## rhombohedral AgCu (space group R-3m), (11-20) face, t_film = 5.5 Å
PET-MAD-S 1.6 (machine-learned potential) results
γ_surf: 1.26 J/m2